Computed values

1. clean (2×2)-reconstructed InN(0001) with indium adatoms, neutral Be atom on In's site, lateral cell area of 1.30 nm²: RPBE//r²SCAN+rVV10 (remark: r2SCAN+rVV10 missed its lab check; includes a rearrangement of the surface; its electronic state is in doubt; the polar slab has an unscreened field; the reference's carrier lies at the surface, so it depends on that one's depth) energy of the substituent replacing an adatom relative to layer 5 (negative if favourable) 1.30 eV
2. HfSiO4 [I41/amd], N on O's site next to interstitial H, charge +2, atom: Hf with 7 O at 2.01 to 2.43 Å and 1 N at 2.20 Å, 2.2 Å from the defect: PBEsol ΔSCF on r²SCAN geometries (remark: such values missed their lab check, which had only other elements; the frozen core may make Hf's shifts 10 to 20% too large) Hf 4f core-electron binding energy shift (ΔCEBE) relative to the pristine lattice 0.59 eV
3. SiH3N(CH3)2 adsorbed on Ni/Si-terminated NiSi(111) precovered with 8.6 CO per nm², 1.16 nm² cell: rev-vdW-DF2 (remark: this method missed its lab check on clean surfaces; the surface itself rearranges; an adsorbed state may be short-lived; it may split as it lands; it binds differently on the clean surface) ΔE_ads relative to the clean surface (positive = weaker adsorption) 0.75 eV
4. interstitially incorporated Ag in amorphous Al3O3N, q = +1 e, averaged over the simulation cells: PBEsol on r²SCAN geometries (remark: not checked against measurements; a learned potential made the glass; a lower path may be missing) diffusion barrier for 10 Å of travel starting at the global-minimum site 2.39 eV
5. monoclinic ZrO2 [P21/c], interstitial Fe, charge +3, 3 unpaired electrons: hybrid DFT (HSE06) on-site force constant of Fe along the softest direction 9.7 eV/Å², Fe self-force constant in the principal direction of intermediate stiffness 37.9 eV/Å², on-site force constant of Fe along the stiffest direction 39.3 eV/Å²
6. Ag/α-quartz SiO2(0001) (single adatom, bare siloxane-terminated surface): transition-state theory on r²SCAN+rVV10 (remark: this method missed its lab check on barriers; the search for paths was incomplete; a saddle lies slightly off the traced path; the saddle is unconfirmed; the prefactor is assumed, and may be tenfold off; only a scale, as the barrier is under 3 kT) rate constant k_hop(25 °C) per path, easiest direction 4.6e+11 s⁻¹, rate constant k_hop(100 °C) per path, easiest direction 9.7e+11 s⁻¹, rate constant k_hop(250 °C) per path, easiest direction 2.5e+12 s⁻¹, rate constant k_hop(400 °C) per path, easiest direction 4.4e+12 s⁻¹
7. amorphous phase of In-Ga-Zn-O with 5:1:6 cation stoichiometry, O atom (bonded to 1 In, 1 Ga and 2 Zn; 2.89 Å from the defect) at an O vacancy (charge +2; the missing O was bonded to 2 In and 2 Zn; nearest metals Zn at 2.2 Å, In at 2.2 Å, Zn at 2.6 Å, In at 2.6 Å and Ga at 3.3 Å): LAK on r²SCAN geometries (remark: such values missed their lab check; a learned potential made the glass) ¹⁷O QCC (C_Q) -3.08 MHz
8. In2O3 with an amorphous structure, In atom (bonded to 5 O; 3.51 Å from the defect) at interstitial H (charge -1; as H on metal; nearest metals In at 1.9 Å, In at 2.1 Å, In at 2.9 Å, In at 3.3 Å and In at 3.4 Å): DFT (r2SCAN) (remark: not checked against measurements; a learned potential made the glass; usually not the lowest form at this charge; without the cell's charged background, about 0.2 eV higher per unit of positive charge; with the core hole its sign may differ) initial-state In 1s core-level shift (CLS) from the mean In binding energy in the defect-free film -0.08 eV, In 1s binding energy shift without final-state effects, relative to the same atom in the absence of the defect 0.01 eV